DFT results

With PBEsol, we obtain for Zn7Se3Te4 (R3m, rhombohedral) a directional harmonic mean hole mass ⟨1/m_h*⟩⁻¹ of 0.222 m₀. With HSE06, we obtain for HfZr2TiO8 (hafnium zirconium titanium oxide) (Pm, monoclinic) a calculated lowest direct bandgap of 5.264 eV. With HISS, we obtain for the V-Pd compound VPd7 (I4/mmm, tetragonal) a bulk modulus K of 185 GPa. With PET-MAD-S 1.6 (machine-learned potential), we obtain for InGaTlSb3 (indium gallium thallium antimonide) (Cc, monoclinic) a lowest optical phonon frequency at Γ (imaginary shown as negative) of 29.95 cm^-1. With HISS, we obtain for Fe3Si (Fm-3m) (-1.6% uniaxial strain along [001]) (remark: doubtful) a lowest optical phonon frequency at Γ (imaginary shown as negative) of 73.06 cm^-1. With LDA (VWN), we obtain for Sn2PtS3Te3 (P3m1, trigonal) a density of states within about 0.2 eV of the Fermi energy of 0.295 states/eV per atom. Calculations on BiHAt2 (P63/mmc, hexagonal) with rev-vdW-DF2 (remark: doubtful: the gap is so narrow that the bands may be crossed or inverted) yield a calculated lowest direct bandgap of 0.296 eV. Calculations on Cs2SnF3Br (I4mm, tetragonal) with DSH+SOC yield a calculated VBM–CBM gap of 6.2 eV. With HISS, we obtain for Sn3Pb6Si (R3m) a volume of 36 Å^3/atom. With r2SCAN, we obtain for La2Ag3AuSi4 (lanthanum silver gold silicide) (C222, orthorhombic) an avg. distance from Au to its 4 NNs of 2.595 Å. With HLE16, we obtain for SbInO3 (Pnma) an average ε_∞ of 4.836 and a n_∞ (orientational average) of 2.199. With PET-OMAD-S+D3(BJ) (machine-learned potential), we obtain for Al2PSb (R3m, rhombohedral) (-1.5% (10-10) biaxial strain) an orientation-averaged phonon thermal conductivity at room temperature of 22.94 W m⁻¹ K⁻¹, a lattice thermal conductivity perpendicular to the c axis at room temperature of 24.50 W m⁻¹ K⁻¹, a lattice thermal conductivity κ_L along c at room temperature of 19.81 W m⁻¹ K⁻¹ and an orientation-averaged phonon thermal conductivity at room temperature for isotopically pure material of 23.17 W m⁻¹ K⁻¹. With DD-r2SCANH, we obtain for CsKNaSb (cesium potassium sodium antimonide) (P-3m1, trigonal) (uniaxial strain ∥ [11-20]: -1.5%) a calculated VBM–CBM gap of 1.4 eV. With HSE06, we obtain for indium sulfide (C2/m, monoclinic) ((001)-plane biaxial strain: +3%, cell clamped out of plane) a calculated VBM–CBM gap of 1.8 eV. In the lab, unstrained In2S3 (β, I41/amd) shows a band gap of 2.0 eV. With r2SCAN, we obtain for CoAl5 (I4/mcm) a phonon-limited basal-plane resistivity at room temperature of 35.68 μΩ cm, a ρ_c (phonon-limited, 300 K) of 50.34 μΩ cm, an electron-phonon coupling strength λ of 0.265 and an electronic mean free path at room temperature of 8.031 nm. With HISS, we obtain for magnesium sesquicarbide (C2/m, monoclinic) (+3% (100) biaxial strain) a calculated VBM–CBM gap of 2.0 eV.